r2SCAN with HSE06 band edges predicts that P replacing Si (PSi) in scheelite-type zirconium(IV) silicate (remark: further charges may be stable) has an unpaired electron count at charge +1 of 0.00 and an unpaired electron count at charge 0 of 1.
r2SCAN with HSE06 band edges predicts that Mg replacing Al (MgAl) in zincblende aluminium nitride (remark: further charges may be stable) has an unpaired electron count at charge 0 of 1 and an unpaired electron count at charge -1 of 0.00.
r2SCAN with HSE06 band edges gives S vacancy in LaAgOS [P4/nmm] (remark: further charges may be stable; The perfect crystal gains by a distortion that a defect or a carrier set off in another calculation, so it is probably unstable at 0 K, and these numbers are for the undistorted form) an unpaired electron count at charge +2 of 0.00, an unpaired electron count at charge +1 of 1 and an unpaired electron count at charge 0 of 0.00.
r2SCAN with HSE06 band edges gives a Mo vacancy defect (VMo) in rhombohedral La6MoO12 [R-3] an unpaired electron count at charge -4 of 0.00 and an unpaired electron count at charge -6 of 0.00.
r2SCAN+rVV10 with HSE06 band edges gives an In vacancy defect (VIn) in orthorhombic ordered In0.2Al0.8Sb [Imm2] (remark: further charges may be stable) an unpaired electron count at charge +1 of 0.00, an unpaired electron count at charge -1 of 0.00, an unpaired electron count at charge -2 of 1 and an unpaired electron count at charge -3 of 0.00.
r2SCAN with HSE06 band edges predicts that F on O's site in α-Zn2V2O7 [C2/c] (site 8f at 0.22 0.42 0.11) has an unpaired electron count at charge +1 of 0.00 and an unpaired electron count at charge 0 of 1.
r2SCAN+rVV10 with HSE06 band edges predicts that interstitial Sb (Sb_i) in cubic ordered GaSb0.25As0.75 [P-43m] has an unpaired electron count at charge +1 of 0.00, an unpaired electron count at charge 0 of 1 and an unpaired electron count at charge -1 of 0.00.
r2SCAN with HSE06 band edges gives an O vacancy defect (VO) in monoclinic calcium monoaluminate (CaAl2O4) [P2_1/m] (site 2e at 0.64 0.25 0.07) (remark: further charges may be stable) an unpaired electron count at charge +2 of 0.00, an unpaired electron count at charge +1 of 1 and an unpaired electron count at charge 0 of 0.00.
r2SCAN with HSE06 band edges gives a Ga vacancy defect (VGa) in orthorhombic monocalcium gallate (CaGa2O4) [Pna2_1] (site 4a at 0.15 0.24 0.35) (remark: further charges may be stable) an unpaired electron count at charge +3 of 0.00, an unpaired electron count at charge +2 of 1, an unpaired electron count at charge +1 of 0.00, an unpaired electron count at charge -1 of 0.00 and an unpaired electron count at charge -3 of 0.00.
r2SCAN with HSE06 band edges gives interstitial S (S_i) in orthorhombic Mg2CdS3 [Fdd2] an unpaired electron count at charge +2 of 0.00, an unpaired electron count at charge +1 of 1, an unpaired electron count at charge 0 of 0.00 and an unpaired electron count at charge -2 of 0.00.
r2SCAN with HSE06 band edges predicts that interstitial N (N_i) in tetragonal Sr2ZnN2 [I4/mmm] has an unpaired electron count at charge 0 of 1 and an unpaired electron count at charge -1 of 0.00.
r2SCAN+rVV10 with HSE06 band edges predicts that F replacing S (FS) in hexagonal tungsten(IV) sulfide (WS2) [P-6m2] (site 2h at 1/3 2/3 0.08) has an unpaired electron count at charge +1 of 0.00, an unpaired electron count at charge 0 of 1 and an unpaired electron count at charge -1 of 0.00.
r2SCAN with HSE06 band edges predicts that P replacing S (PS) in monoclinic KTaS5 [P2_1/c] (site 4e at 0.45 0.08 0.05) has an unpaired electron count at charge +1 of 0.00, an unpaired electron count at charge 0 of 1 and an unpaired electron count at charge -1 of 0.00.
r2SCAN with HSE06 band edges predicts that Ba replacing Rb (BaRb) in hexagonal rubidium magnesium trifluoride (site 2b at 0 0 0.25) (remark: further charges may be stable) has an unpaired electron count at charge +1 of 0.00 and an unpaired electron count at charge 0 of 1.
r2SCAN+rVV10 with HSE06 band edges gives Br replacing Se (BrSe) in rhombohedral Mg2P2Se6 [R-3] an unpaired electron count at charge +1 of 0.00, an unpaired electron count at charge 0 of 1 and an unpaired electron count at charge -1 of 0.00.
r2SCAN+rVV10 with HSE06 band edges gives interstitial Ba (Ba_i) in orthorhombic Ba2CaBi2 [Cmc2_1] (remark: further charges may be stable) an unpaired electron count at charge +2 of 0.00 and an unpaired electron count at charge +1 of 1.
r2SCAN with HSE06 band edges predicts that N on O's site in Y2Si2O7 [P21/m] (site 2e at 0.99 0.25 0.34) has an unpaired electron count at charge +1 of 2, an unpaired electron count at charge 0 of 1 and an unpaired electron count at charge -1 of 0.00.
r2SCAN+rVV10 with HSE06 band edges gives interstitial O (O_i) in orthorhombic niobium oxide trifluoride (NbOF3) [Cmcm] an unpaired electron count at charge +2 of 0.00, an unpaired electron count at charge +1 of 1, an unpaired electron count at charge 0 of 0.00 and an unpaired electron count at charge -2 of 0.00.
r2SCAN+rVV10 with HSE06 band edges gives Mn replacing Sn (MnSn) in monoclinic ordered SnTe0.5S1.5 [C2/m] (site 4i at 0.25 0 0.5) an unpaired electron count at charge +3 of 4 and an unpaired electron count at charge -1 of 2.
r2SCAN with HSE06 band edges predicts that a Fr vacancy defect (VFr) in trigonal Fr3Lu(PO4)2 [P-3m1] (site 2d at 1/3 2/3 0.23) (remark: further charges may be stable) has an unpaired electron count at charge 0 of 1 and an unpaired electron count at charge -1 of 0.00.
r2SCAN with HSE06 band edges gives interstitial Sc (Sc_i) in monoclinic SrSc2F8 [C2/m] an unpaired electron count at charge +3 of 0.00 and an unpaired electron count at charge +2 of 1.
r2SCAN with HSE06 band edges gives a Si vacancy defect (VSi) in monoclinic ordered BeSiAs1.5P0.5 [C2] (remark: further charges may be stable) an unpaired electron count at charge +1 of 1, an unpaired electron count at charge 0 of 0.00 and an unpaired electron count at charge -2 of 2.
r2SCAN with HSE06 band edges gives interstitial Nb (Nb_i) in R-diniobium pentoxide (remark: further charges may be stable) an unpaired electron count at charge +5 of 0.00, an unpaired electron count at charge +4 of 1, an unpaired electron count at charge +3 of 0.00 and an unpaired electron count at charge +1 of 0.00.
r2SCAN+rVV10 with HSE06 band edges predicts that Te replacing I (TeI) in monoclinic hafnium iodide (HfI4) [C2/c] (site 8f at 0.17 0.12 0.37) has an unpaired electron count at charge +1 of 0.00, an unpaired electron count at charge 0 of 1 and an unpaired electron count at charge -1 of 0.00.